First-principles data

FeIr3 in No. 221, transition: Néel by r2SCAN disordered spins -> T_N^MFA (disordered-spin method) 473 K